In2Pt9Y (P4/mmm)
functional: r2SCAN
In 5p PDOS per atom integrated over occupied states: 2.0
centre of gravity of the occupied In 5p states with respect to the Fermi energy: -4.70 eV

Yb4O4Se3 (C2/m)
functional: r2SCAN
Yb 5d PDOS per atom integrated over occupied states: 1.2
centre of gravity of the occupied Yb 5d states with respect to the Fermi energy: -3.69 eV
Yb 4f PDOS per atom integrated over occupied states: 13.2
centre of gravity of the occupied Yb 4f states with respect to the Fermi energy: -1.75 eV
O 2p PDOS per atom integrated over occupied states: 4.9
centre of gravity of the occupied O 2p states with respect to the Fermi energy: -3.49 eV